{"compound": "monoclinic hafnium oxide", "system": "N in an interstitial position, spin state with total moment 0 μB for defect charge -1 and 1 μB for defect charge -2", "method": "DD-r²SCAN", "remark": "a lower electronic state was found; one charge is never the lowest (negative U); one vibration describes it poorly; from an extrapolated curve; such values missed their lab check", "SHR in charge state -2, from the geometry of charge state -1": 100}
{"compound": "β-silicon nitride", "system": "Si-site Rh, μ_tot(q = -2) = 3 μB, μ_tot(q = -3) = 2 μB, q = -3 in a metastable atomic configuration", "method": "r2SCAN meta-GGA", "remark": "a lower electronic state was found; one charge is never the lowest (negative U); one vibration describes it poorly; such values missed their lab check", "SHR in charge state -2, from the geometry of charge state -3": 62, "effective phonon energy ħΩ in charge state -2, along the -2/-3 configuration coordinate [meV]": 24, "SHR in charge state -3, from the geometry of charge state -2": 25, "effective phonon energy ħΩ in charge state -3, along the -2/-3 configuration coordinate [meV]": 23, "PL band width W(0 K) for hole capture by the -3 state [eV]": 0.49}
{"compound": "alpha-quartz silica", "system": "complex of H in an interstitial position and Si-site Mg, μ_tot(q = +1) = 0 μB, μ_tot(q = 0) = 1 μB, q = 0 in a metastable atomic configuration", "method": "HSE06 hybrid DFT", "remark": "it has rearranged away from the named sites; a lower electronic state was found; one vibration describes it poorly; such values missed their lab check", "SHR in charge state +1, from the geometry of charge state 0": 55, "effective phonon energy ħΩ in charge state +1, along the +1/0 configuration coordinate [meV]": 48, "SHR in charge state 0, from the geometry of charge state +1": 330, "effective phonon energy ħΩ in charge state 0, along the +1/0 configuration coordinate [meV]": 14}
{"compound": "InGaZnO4 (IGZO)", "space_group": "P2/m, no. 10", "system": "O-site P, ordered-cation cell, O site, neighbours 3 In + 1 Zn, d_avg = 2.12 Å, M = 0 μB (q = +7), M = 1 μB (q = +6), metastable at q = +7", "method": "DD-r²SCAN", "remark": "it has rearranged away from the named sites; one charge is never the lowest (negative U); an unsure charge correction; one vibration describes it poorly; such values missed their lab check", "SHR in charge state +7, from the geometry of charge state +6": 120, "effective phonon energy ħΩ in charge state +7, along the +7/+6 configuration coordinate [meV]": 11, "effective phonon energy ħΩ in charge state +6, along the +7/+6 configuration coordinate [meV]": 15}
{"compound": "diamond cubic Si", "space_group": "Fd-3m", "system": "S on Si's site next to interstitial Cl, net spin 0 μB at charge +1 and 1 μB at charge 0", "method": "DD-r²SCAN", "remark": "it has rearranged away from the named sites; one vibration describes it poorly; from an extrapolated curve; such values missed their lab check", "SHR in charge state 0, from the geometry of charge state +1": 23}